Simulation summary

Ni2PAs (space group P-6m2, hexagonal) was studied in DFT-PBEsol, where its lowest optical-branch frequency at the BZ center (negative for an imaginary mode) equals 111.3 cm-1.

Within DFT-PBEsol, V_{N}⁰ (site 1 of 8) in SiGe5N8 (space group Pm, monoclinic) (calculated in a cell of 28 atoms) is found to have an average outward relaxation of the first-neighbor shell around the defect of -0.091 Å and a displacement d_max of the most displaced host atom of 0.339 Å.

Within DFT-PBEsol, a neutral Si-on-C antisite in CSi7 (space group P1) (under -0.75% of biaxial strain in the (001) plane (on the ordered crystal's own axes), 32-atom cell) is found to have an average outward relaxation of the first-neighbor shell around the defect of 0.338 Å and a displacement d_max of the most displaced host atom of 0.357 Å.

Within DFT-PBE, the (0001) face of Fe3Re (space group P6_3/mmc, hexagonal) (d_slab = 4.0 Å) is found to have a surface energy of 2.74 J m⁻².

Within DFT (r2SCAN), VHfO4 (space group P2_1/c, monoclinic) is found to have a magnetic moment per atom of 0.17 Bohr magnetons per atom.

Within HSE03, V_{O}⁰ (site 4 of 8) in NiFeBa4O8 (space group Pc, monoclinic) (calculated in a cell of 28 atoms) is found to have a net spin magnetic moment per cell of 14 Bohr magnetons and a maximum spin magnetic moment on a single atom of 2.958 Bohr magnetons.

Within DFT (LDA), Nb substituting for Ti in BaTiO3 (space group Pm-3m) (1 in 8) is found to have an energy of substitution of 0.72 eV.

wilkmanite (Ni3Se4) (space group C2/m) was studied in DFT (r2SCAN), where its density of states N(E) averaged over approximately EF ± 0.2 eV equals 0.553 states/eV per atom.

Within DFT-PBEsol, the (001) face of Mo2W (space group Fmmm, orthorhombic) (d_slab = 20.0 Å) is found to have a surface energy of 3.18 J m⁻².

Within DFT (LDA), Cl_{S} in shandite-type Sn2Ni3S2 (substitution level 1/8) (remark: doubtful: it includes the strain energy of another functional's geometry) is found to have an energy of substitution of 0.46 eV.

The (11-20) face of CdMgS2 (space group R3m, rhombohedral) (d_slab = 4.1 Å) was studied in DFT-PBEsol, where its IP equals 6.40 eV.

The (010) face of Ga2In2PAs3 (space group Cm, monoclinic) (d_slab = 8.2 Å) was studied in PW91 (remark: doubtful: it includes the strain energy of another functional's geometry), where its surface energy equals 0.46 J m⁻².